{"formula": "Bi4S4I3Cl", "sg": "Cm", "xc": "rVV10", "electron effective mass [electron masses]": 0.65}
{"formula": "lithium tin oxide Li2SnO3", "sg": "Cmmm", "case": "uniaxial strain ε = -1.2% along [100]", "xc": "LDA", "calculated band gap [eV]": 2.38}
{"formula": "HfSn2S5Se", "sg": "P3m1", "xc": "rVV10", "hole mass (harmonic mean over directions) [m_e]": 0.318, "shear modulus (Hill average) [GPa]": 21.76, "Young's modulus (Hill average) [GPa]": 54.58, "elastic constant C11 [GPa]": 118.6, "elastic constant C12 [GPa]": 30.87}
{"formula": "magnesium zinc selenide MgZnSe2", "sg": "R-3m", "case": "-2% equibiaxial strain in (0001)", "xc": "HSE06", "calculated smallest direct gap [eV]": 1.607}
{"formula": "barium strontium zinc silicide BaSrZnSi", "sg": "R3m", "xc": "HSE06", "remark": "doubtful: it includes the strain energy of another functional's geometry", "formation energy [eV per atom]": -0.34}
{"formula": "beta-NaS", "case": "+3% biaxial strain in (0001), no Poisson relaxation", "xc": "LDA", "calculated band gap [eV]": 1.20}
{"formula": "Y2Ga2AlSb5", "sg": "R3m", "xc": "PET-MAD-S 1.6 (machine-learned potential)", "remark": "without LO-TO splitting", "highest zone-center phonon [cm⁻¹]": 304}
{"formula": "Fr2AsOF5", "sg": "I4mm", "xc": "r2SCAN+D3(BJ)", "calculated band gap [eV]": 4.00}
{"formula": "CsAgAsCl6", "sg": "C2", "case": "uniaxial strain ε = +1% along [001]", "xc": "HSE03", "volume [Å³ per atom]": 34.9}
{"formula": "barium calcium magnesium telluride BaCaMgTe3", "sg": "Cmcm", "case": "+3% equibiaxial strain in (100)", "xc": "r2SCAN", "volume [Å³ per atom]": 36.5}
{"formula": "AlTiTa intermetallic", "sg": "P4/nmm", "xc": "MACE-MPA-0 (machine-learned potential)", "lowest optical phonon at the zone centre (negative if imaginary) [cm⁻¹]": 89.27}
{"formula": "Ti2Nb3CN4", "sg": "P-6m2", "xc": "PBEsol+DMFT", "largest lasting moment of a d shell in the paramagnet [μB]": 0.185, "largest instantaneous moment of a d shell [μB]": 1.570, "mass enhancement of the quasiparticles": 1.191}
{"formula": "titanium iridium silicide Ti2IrSi5", "sg": "C222", "xc": "rev-vdW-DF2", "remark": "doubtful: it includes the strain energy of another functional's geometry", "formation energy [eV per atom]": -0.46}
{"formula": "beryllium mercury zinc sulfide BeHgZnS3", "sg": "Imm2", "case": "-1.5% equibiaxial strain in (100)", "xc": "r2SCAN", "energy relative to the unstrained cell [meV/atom]": 4.004, "mean in-plane stress, positive in tension [GPa]": -2.194}
{"formula": "PbZn3S4", "sg": "I-42m", "xc": "PBEsol", "static dielectric constant": 11.0}
{"formula": "Ag4AuSn intermetallic", "sg": "C2", "case": "uniaxial strain ε = -3.6% along [001]", "xc": "HSE06", "lowest optical phonon at the zone centre (negative if imaginary) [cm⁻¹]": 53.43}